ML GaS contacted by Au(111) was studied in r2SCAN+rVV10, where its ideal work of separation (unrelaxed) equals 0.465 J m⁻², its vertical separation dz at the interface equals 2.96 Å, its contact work function equals 5.18 eV and its vacuum level shift on adding the 2D layer equals -0.776 eV.
P4/mmm TiAl(101) on Fm-3m CaO(100) was studied in r2SCAN+rVV10 (remark: this method failed a lab check: work of separation), where its interface separation energy equals 1.05 J m⁻².